Calculated properties

Formula, Space group, System, Method, "Four-phonon contribution to the total scattering rate of heat-carrying phonons at 300 K with one element's mass modified (BTE, r2SCAN) [%]", "Phonon mean free path at 50% cumulative lattice thermal conductivity at 300 K (BTE, r2SCAN, one element's mass changed) [nm]"
ordered Ba0.75Sr0.25B2S4, "P422, tetragonal", "temperature: 300, mass of: Sr, mass: 137.3", "Boltzmann equation in r²SCAN, with Sr's mass set to 137.3", 6, 18.2